| Formula | Space group | System | Method | Remark | Result | experiment |
|---|---|---|---|---|---|---|
| NbWSe₂Te₂ | P3m1 | neutral antisite selenium on the tellurium sublattice (next to 3 W), 24-atom simulation cell | PBE | - | density of states within about 0.4 eV of the Fermi energy 0.448 states/eV per atom | - |
| TaW₂MoSe₈ | Pmm2 | phosphorus-for-selenium substitution (next to 1 Mo and 2 W), 1/16 substitution | PBE+D3(BJ) | doubtful | density of states within about 0.4 eV of the Fermi energy 0.361 states/eV per atom | - |
| tellurium-I | - | neutral single vacancy, 27-atom simulation cell | PBE+D3(BJ) | - | avg. 1NN radial relaxation around the defect (+ outward, − inward) -0.219 Å; maximum host-atom displacement 0.229 Å | - |
| zinc monoxide (ZnO) | - | (110) slab, thickness ≈ 9 Å, Ni substituted for the outermost Zn | HSEsol | - | magnetic moment 0.33 μB/atom | - |
| HfNbCN | R3m | - | PBEsol | - | lattice parameter along the a axis 3.167 Å; c-axis lattice parameter 15.60 Å; mass per unit volume 10.94 g/cm³; mean nearest-neighbour distance 2.229 Å; separation of the closest pair of atoms 2.208 Å | - |
| titanium monosulphide (TiS) | P6̄m2 | - | optB88-vdW | doubtful: it includes the strain energy of another functional's geometry | E_f -1.69 eV atom⁻¹ | TiS (P63/mmc): formation enthalpy = -65 kcal/mol (298 K) |
| Li₇Mg | P6̄m2 | zinc-for-magnesium substitution, 1/6 substitution | PBE+D4 | doubtful: it includes the strain energy of another functional's geometry | ΔE_sub 0.05 eV | - |
| HfNb₂TiO₈ | Cmm2 | - | SevenNet-l3i5 (machine-learned potential) | - | Voigt–Reuss–Hill shear modulus 73.85 GPa; E_VRH 197.6 GPa; Poisson's ratio (Hill) 0.338; longitudinal sound velocity vl (polycrystalline) 6.978 km s⁻¹; isotropic aggregate VS 3.451 km s⁻¹; elastic-constant Debye temperature TD 503.0 K | - |
| TaMo | Cmmm | neutral vacant molybdenum site, 32-atom simulation cell | PBEsol | - | density of states within about 0.4 eV of the Fermi energy 0.786 states/eV per atom | - |
| Cd₂AsCl | P3m1 | - | PET-MAD-S 1.6 (machine-learned potential) | without LO-TO splitting | highest optical phonon frequency at Γ 222 cm⁻¹ | - |
| ZnSnAsSb | R3m | (112̄0)-oriented surface, 8.5 Å thick layer | PBEsol | - | mean nearest-neighbour distance 2.542 Å; separation of the film's two opposite outermost atomic planes 7.115 Å; separation of the closest pair of atoms 2.406 Å | - |
| Ge₂SiN₄ | Cc | neutral vacant germanium site (site 2 of 2), 28-atom simulation cell | LDA | - | net spin magnetic moment per cell 4 Bohr magnetons; largest local magnetic moment (spin contribution) 0.760 Bohr magnetons | - |
| CoSb3 | Im-3 | neutral Co vacancy, 32-atom cell, Sb-rich | PBE | - | defect formation enthalpy ΔHf 1.45 eV | - |
| β-trisilicon tetranitride | - | (0001)-oriented surface, 4.4 Å thick layer | PBEsol+D3 | - | E_vac − E_VBM 5.83 eV | - |
| Al4AsP3 | P-43m | - | LDA | - | me* 0.29 m0 | - |
| Ca₂P | R3̄m | (101̄1)-oriented surface, 3.5 Å thick layer | PBEsol | - | vacuum work function 2.99 eV | - |
| GaAl₃N₄ | Pm | silicon-for-aluminum substitution (site 1 of 3), 1/12 substitution | r2SCAN | - | ΔE_sub 3.40 eV | - |
| Al₂NP | P3m1 | - | SevenNet-0 (machine-learned potential) | - | V/N 14.9 A^3/atom | - |
| C15 TiCo₂ | - | - | PBEsol | - | lattice parameter along the a axis 6.553 Å | a = 6.69 Å (MgCu2 type (C15)) |
| YScAl4N6 | Cm | C substituting for N (next to 2 Al), 16.7% C | LDA | - | calculated largest eigenvalue gap in the neighborhood of the Fermi level 1.405 eV; calculated HOMO-LUMO energy gap ΔEHL 0.000 eV | - |
| B2 ScCu | - | (110)-oriented surface, 18.5 Å thick layer | PBE | - | surface energy per unit area 1.26 J/m^2 | - |
| WS2 | P63/mmc | - | PBE0 | - | calculated largest eigenvalue gap in the neighborhood of the Fermi level 2.118 eV; calculated HOMO-LUMO energy gap ΔEHL 2.118 eV | band gap = 1.4 eV (bulk, indirect) |
| C15 RbBi₂ | - | cesium-for-rubidium substitution, 1/8 substitution | revPBE+D3(BJ) | doubtful | density of states within about 0.4 eV of the Fermi energy 0.428 states/eV per atom | - |
| Rb₂K₂OBr₂ | Imm2 | - | LAK | - | calculated largest eigenvalue gap in the neighborhood of the Fermi level 0.726 eV; calculated HOMO-LUMO energy gap ΔEHL 0.726 eV | - |